Calculated properties

Formula  Symmetry  Case  Functional  Remark  Result
AuInSnO4  Pmc21  -  PBE+U  doubtful  density of states N(E) averaged over approximately EF ± 0.4 eV 0.069 states/eV per atom
TiTaNbC₃  Pm  -  WC  -  density of states N(E) averaged over approximately EF ± 0.4 eV 0.327 states/eV per atom
HfTa₃Si₄  Pmma  -  r2SCAN  -  density of states N(E) averaged over approximately EF ± 0.4 eV 0.362 states/eV per atom
Pd₂Se₃S  P2₁  -  TPSS  doubtful  density of states N(E) averaged over approximately EF ± 0.4 eV 0.212 states/eV per atom
hexagonal Laves phase TaCr₂  -  under an applied pressure of 10 GPa  PBEsol  -  density of states N(E) averaged over approximately EF ± 0.4 eV 0.929 states/eV per atom
AlB6N4Sb3  Cm  -  AM05  -  density of states N(E) averaged over approximately EF ± 0.4 eV 0.168 states/eV per atom
Ti₃Nb₃Al₂C₄  P3m1  -  WC  -  density of states N(E) averaged over approximately EF ± 0.4 eV 0.359 states/eV per atom
Ta₂Mo₂SeTe₇  Pm  +2.25% equibiaxial strain in (001), other strain components zero  optB88-vdW  -  density of states N(E) averaged over approximately EF ± 0.4 eV 0.497 states/eV per atom
VW  Pm3̄m  -  PBEsol  -  density of states N(E) averaged over approximately EF ± 0.4 eV 0.770 states/eV per atom
hexagonal close-packed nickel  -  NSP calculation  PBE  doubtful: the average over energy may be far from the value at the Fermi level itself, and can even change the other way  density of states N(E) averaged over approximately EF ± 0.4 eV 2.227 states/eV per atom
TaNbSi₂C₄  P3m1  P3m1-type order, 10% pairs of dissimilar atoms  LDA  -  density of states N(E) averaged over approximately EF ± 0.4 eV 0.291 states/eV per atom
Sb₃B₅N₈  P3m1  -  LDA  -  density of states N(E) averaged over approximately EF ± 0.4 eV 0.093 states/eV per atom
Zr₃Cu₂Zn  Fd3̄m  under an applied pressure of 6 GPa  PBEsol  -  density of states N(E) averaged over approximately EF ± 0.4 eV 0.956 states/eV per atom
V₄InC₃  P6₃/mmc  -  WC+SOC  -  density of states N(E) averaged over approximately EF ± 0.4 eV 0.473 states/eV per atom
Ti₃CN₂  C2/m  -  r2SCAN  -  density of states N(E) averaged over approximately EF ± 0.4 eV 0.343 states/eV per atom
TiWMo2Se6Te2  Cm  +0.5% biaxial strain in the (100) plane  PBE+D3(BJ)  -  density of states N(E) averaged over approximately EF ± 0.4 eV 0.366 states/eV per atom; total energy per atom referenced to zero strain 0.468 meV per atom; mean in-plane stress σ∥ (positive = tensile) 0.840 GPa
TaReS₂Te₂  Imm2  -  PBE  -  density of states N(E) averaged over approximately EF ± 0.4 eV 0.488 states/eV per atom
TiRu3O8  C2/m  -3% uniaxial strain along [001]  LDA  -  density of states N(E) averaged over approximately EF ± 0.4 eV 0.689 states/eV per atom; total energy per atom referenced to zero strain 2.599 meV per atom; uniaxial stress (tension positive) -2.551 GPa
MoAl5  P6322  -  AM05  -  density of states N(E) averaged over approximately EF ± 0.4 eV 0.191 states/eV per atom
LiZnGa₂  P2/m  using the LiCdGa₂ cell parameters  PBEsol  -  density of states N(E) averaged over approximately EF ± 0.4 eV 0.352 states/eV per atom
YCrO₄ (yttrium chromate(V))  I4₁/a  +2% equibiaxial strain in (001), other strain components zero  SCAN  -  density of states N(E) averaged over approximately EF ± 0.4 eV 0.236 states/eV per atom; DOS spin polarization near EF 99.99 %; largest local magnetic moment (spin contribution) 1.012 Bohr magnetons
Co₇PtPd₆  P4/mmm  -  PBE  -  density of states N(E) averaged over approximately EF ± 0.4 eV 1.190 states/eV per atom; DOS spin polarization near EF -72.40 %; largest local magnetic moment (spin contribution) 1.910 Bohr magnetons
Ta5NbN6  P-6  -  PBE  -  density of states N(E) averaged over approximately EF ± 0.4 eV 0.124 states/eV per atom
Pt₂Ni₆GeSi₇  Pm  -3% equibiaxial strain in (001)  LDA  -  density of states N(E) averaged over approximately EF ± 0.4 eV 0.341 states/eV per atom
α-AgF2  Pbca  +1% biaxial strain in the (001) plane  r2SCAN+rVV10  -  density of states N(E) averaged over approximately EF ± 0.4 eV 0.487 states/eV per atom
parkerite (Ni₃Bi₂S₂)  -  -  PBE  -  density of states N(E) averaged over approximately EF ± 0.4 eV 0.388 states/eV per atom
La3Ti2AlO9  P4/mmm  -1% biaxial strain in the (100) plane  PBEsol  -  density of states N(E) averaged over approximately EF ± 0.4 eV 0.307 states/eV per atom; total energy per atom referenced to zero strain 3.005 meV per atom; mean in-plane stress σ∥ (positive = tensile) -4.191 GPa
Hf₂ZrTaSe₈  P2/m  -0.5% strain applied along the [010] axis  LDA  doubtful  density of states N(E) averaged over approximately EF ± 0.4 eV 0.279 states/eV per atom
WMo₂VS₈  Imm2  -3.6% equibiaxial strain in (010), other strain components zero  rev-vdW-DF2  -  density of states N(E) averaged over approximately EF ± 0.4 eV 0.293 states/eV per atom; total energy per atom referenced to zero strain 42.37 meV per atom; mean in-plane stress σ∥ (positive = tensile) -11.38 GPa
Nb₈CN₇  C2/m  uniaxial ε_[100] = +1%, ε⊥ = 0  PBEsol  -  density of states N(E) averaged over approximately EF ± 0.4 eV 0.275 states/eV per atom; total energy per atom referenced to zero strain 1.803 meV per atom; uniaxial stress (tension positive) 5.954 GPa
TaZrSe₄  P3̄m1  using the TaMoSe₄ cell parameters  PBE+D3(BJ)  -  density of states N(E) averaged over approximately EF ± 0.4 eV 0.612 states/eV per atom
CaLaC₁₂  P4/mmm  -  rev-vdW-DF2  -  density of states N(E) averaged over approximately EF ± 0.4 eV 0.648 states/eV per atom